Mg2La3In4 [C2/m], (010) surface, 9.9 Å film; GGA-PBEsol; density of states within about 0.2 eV of the Fermi level 0.865 states/eV per atom